PbSr3S4 in #123; r2SCAN; formation enthalpy: -2.04 eV atom⁻¹
AgSnGaF6 in #149, -3% equibiaxial strain in (11-20); r2SCAN (remark: without LO-TO splitting); highest Γ-point phonon frequency: 522 cm-1